First-principles data

At the optB88-vdW//r2SCAN+rVV10 level, the reaction O-H* + Hf(OiPr)4 → O-Hf(OiPr)3* + iPrOH (Hf(OiPr)4 = tetraisopropoxohafnium) at a full inhibitor layer of (dimethylamino)trimethylsilane (bound by SiMe3(NMe2) + H* → SiC3H9* + C2H7N; 2.5 per nm²), less one molecule per cell, on amorphous HfO2 with 6.7 OH/nm² (in-plane cell area 1.19 nm²) (remark: not checked against measurements; one patch of a glass that a learned potential made) shows an energy of the transition state with respect to the separated reactants of -1.39 eV, a barrier height measured from the adsorbed state of 0.20 eV, a change in transition-state energy due to the inhibitor (inhibited − uninhibited, most favorable site on each) of 1.20 eV, a reaction energy to the adsorbed products, relative to the separated reactants of -1.58 eV and a net reaction energy with reactants and products at infinite separation of -1.09 eV. At the rev-vdW-DF2//r2SCAN+rVV10 level, the reaction C3H9Si* → CH3* + C2H6Si* at a full inhibitor layer of chlorotrimethylsilane (bound by SiMe3Cl → SiC3H9* + Cl*; 2.0 per nm²) on clean (110) surface of tungsten (in-plane cell area 1.48 nm²) (remark: r2SCAN+rVV10 missed its lab check on layers' densities and losses; the products may lie far above their lowest places) shows a ΔE_rxn to the adsorbed products of 0.47 eV.